Calculated properties

r2SCAN + spin-orbit coupling run on mercury(II) metavanadate in Pbca finished: hole-band spin splitting = 0.00 meV, linear-in-k valence-band spin-splitting parameter = 0.00 eV Å, spin splitting of the conduction band = 0.00 meV, spin-splitting coefficient α for conduction electrons = 0.00 eV Å
r²SCAN run on Cs2Na2B10O17 in C2/c finished: hole effective mass at 2° from the c axis = 2.8 m₀, m_h* (∥ b) = 8.1 m₀, m_h at 2° to the (100) plane normal = 15 m₀
r2SCAN+U run on K₄PbNp₃O₁₂ in Im3̄m finished: number of 3p electrons per potassium atom in filled states = 6.0, K 3p-band center vs. VBM (occupied states) = -12.49 eV, number of 6s electrons per lead atom in filled states = 1.8, Pb 6s-band center vs. VBM (occupied states) = -5.35 eV, number of 6p electrons per lead atom in filled states = 0.8, Pb 6p-band center vs. VBM (occupied states) = -3.82 eV
r²SCAN run on Ba₅In₂Ga in Pbam finished: magnetic moment = 0.00 μB/atom
r2SCAN+rVV10 run on SrBiBS₄ in C2/m finished: average electron effective mass = 0.57 m₀
r2SCAN+rVV10 run on NpSn₂F₈ in C2/m finished: average electron effective mass = 33.00 m₀
r2SCAN+rVV10 run on K3Y2US6 in C2/m finished: V_zz at the Y nucleus = 1.74 ×10²¹ V/m², (V_xx − V_yy)/V_zz at the Y site = 0.01
r²SCAN run on Fr₂NaEuF₆ in Fm3̄m finished: d_NN(Eu–F) = 2.24 Å, d_NN(Na–F) = 2.37 Å, d_NN(Fr–F) = 3.26 Å
r2SCAN+rVV10 run on Y₄PTe₂Se in P2/m finished: 11 component of the elastic stiffness tensor in Voigt notation = 132 GPa, 12 component of the elastic stiffness tensor in Voigt notation = 38.1 GPa, 13 component of the elastic stiffness tensor in Voigt notation = 53.6 GPa, 22 component of the elastic stiffness tensor in Voigt notation = 136 GPa, 23 component of the elastic stiffness tensor in Voigt notation = 54.2 GPa, 33 component of the elastic stiffness tensor in Voigt notation = 123 GPa
r2SCAN+U+rVV10 run on Cs3Rb3VI8 in R-3m finished: mean Bader charge on cesium atoms = 0.82 e, mean Bader charge on rubidium atoms = 0.83 e, mean Bader charge on vanadium atoms = 1.26 e, mean Bader charge on iodine atoms = -0.77 e
r²SCAN run on Ag₂Au₆In in C2/m finished: V_zz at the Ag nucleus = -1.65 ×10²¹ V/m², (V_xx − V_yy)/V_zz at the Ag site = 0.02, V_zz at the In nucleus = -2.56 ×10²¹ V/m², (V_xx − V_yy)/V_zz at the In site = 0.35, magnitude of the In quadrupole coupling constant = 47.9 MHz, maximum indium nuclear quadrupole resonance (NQR) frequency = 7.90 MHz
r²SCAN run on ScRu2Al in Imm2 finished: absorption cross section per unit volume of a small sphere in water from 400 to 700 nm = 11 μm²/μm³, absorption cross section per unit volume of a small sphere in water from 700 to 1350 nm = 3.5 μm²/μm³
r²SCAN run on thorium disilicide in I4₁/amd finished: mean Bader charge on thorium atoms = 1.66 e, mean Bader charge on silicon atoms = -0.83 e
r2SCAN+U run on Fe10O11F9 in P1 finished: average electron effective mass = 0.83 m₀
r2SCAN+rVV10 run on CaEu₂Te₃ in P3̄m1 finished: magnetic moment at the Eu site = 6.89 Bohr magnetons
r²SCAN run on Fe7Co in Immm finished: volume dependence of the magnetic moment, ∂ln m/∂ln V = 0.51, bulk modulus of elasticity = 185 GPa
r2SCAN shifted to the HSE06 gap run on K₂AgGaF₆ in Fm3̄m finished: refractive index in the long-wavelength limit = 1.48, high-frequency dielectric constant = 2.18, n(589 nm) = 1.49, Abbe coefficient = 71, absorption threshold for vertical transitions at α = 1 μm⁻¹ = 5.23 eV, theoretical absorption edge offset above E_g = 0.95 eV
r²SCAN run on Pb₂Pa₂O₇ in Cmmm finished: electron DOS mass m_de = 1.7 m₀, 300 K effective density of conduction-band states N_C = 5.5e+19 cm⁻³, spacing of the two lowest CBs = 0.45 eV, hole effective mass = 0.95 m₀, m*_DOS,h = 1.5 m₀, valence-band effective DOS at 300 K = 4.5e+19 cm⁻³
r2SCAN+rVV10 run on Bi₃SbAs₄ in Pm3̄m finished: bare conduction-electron plasma energy E_p = 2.78 eV, lowest-energy plasmon = 5.70 eV, LSPR quality factor −ε′/ε″ (λ = 633 nm) = 3.9, absorptance averaged over the solar spectrum in the opaque limit = 8 %, luminous transmittance T_lum for a 10 nm thin film = 13 %, mean imaginary dielectric constant ε₂ due to interband transitions at wavelengths of 800 to 2500 nm = 220
r²SCAN run on YPtGe in Pnma finished: mean imaginary dielectric constant ε₂ due to interband transitions at wavelengths of 800 to 2500 nm = 20
r2SCAN+U+rVV10 run on BaMnGe₂Cl₈ in P1̄ finished: V_zz at the Ba nucleus = -9.55 ×10²¹ V/m², (V_xx − V_yy)/V_zz at the Ba site = 0.49, magnitude of the Ba quadrupole coupling constant = 54.5 MHz, maximum barium nuclear quadrupole resonance (NQR) frequency = 28.3 MHz, V_zz at the Mn nucleus = 5.91 ×10²¹ V/m², (V_xx − V_yy)/V_zz at the Mn site = 0.47
r²SCAN run on NbRh6Zn5 in Cmmm finished: absorption cross section per unit volume of a small sphere in water from 400 to 700 nm = 11 μm²/μm³, absorption cross section per unit volume of a small sphere in water from 700 to 1350 nm = 5.2 μm²/μm³
r2SCAN+rVV10 run on Sr2SnS3 in Immm finished: theoretical energy gap = 1.70 eV
r²SCAN run on La₂HfCo₉ in R3̄m finished: ρλ along the worst axis = 17.7 ×10⁻¹⁶ Ω m², transport spin polarisation = 49 %
r²SCAN run on Ir₄PtAl₅ in P4/mmm finished: DOS at the Fermi level (SOC included) = 0.17 per eV per atom, cohesive energy with SOC = 5.86 eV atom⁻¹
r²SCAN run on Y8P3S4 in C2/m finished: bare conduction-electron plasma energy E_p = 2.96 eV, smallest principal Drude plasma energy ħω_p = 2.82 eV, lowest-energy plasmon = 16.97 eV, LSPR quality factor −ε′/ε″ (λ = 633 nm) = 0.47, absorptance averaged over the solar spectrum in the opaque limit = 51 %, luminous transmittance T_lum for a 10 nm thin film = 66 %
r²SCAN run on La₁₂Ni₅Ga in Immm finished: V_zz at the Ga nucleus = 1.67 ×10²¹ V/m², (V_xx − V_yy)/V_zz at the Ga site = 0.86, magnitude of the Ga quadrupole coupling constant = 6.91 MHz, maximum gallium nuclear quadrupole resonance (NQR) frequency = 3.86 MHz
HSE run on Cs2Pt(CO3)2 in C2/m finished: theoretical energy gap = 3.18 eV
r²SCAN run on LaAl₄ in I4/mmm finished: 11 component of the elastic stiffness tensor in Voigt notation = 95.2 GPa, 12 component of the elastic stiffness tensor in Voigt notation = 54.9 GPa, 13 component of the elastic stiffness tensor in Voigt notation = 62.2 GPa, 33 component of the elastic stiffness tensor in Voigt notation = 112 GPa, 44 component of the elastic stiffness tensor in Voigt notation = 33.7 GPa, 66 component of the elastic stiffness tensor in Voigt notation = 43.2 GPa
r²SCAN run on low-temperature orthorhombic lanthanum cuprate finished: band gap pressure coefficient = 5.8 meV/GPa, theoretical ∂E_g/∂(ln V) = -0.77 eV, theoretical rate of change of the minimum vertical gap with the natural logarithm of volume = -0.17 eV, volume dependence of the magnetic moment, ∂ln m/∂ln V = 0.40, bulk modulus of elasticity = 133 GPa; vs experiment: bulk modulus 122 GPa (ceramic, corrected to zero porosity)
r2SCAN+rVV10 run on K₄La₃YS₈ in R3̄m finished: atomic volume = 27.9 Å³ per atom
r²SCAN run on LiAcNpO₅ in C2/c finished: formation enthalpy = -3.17 eV atom⁻¹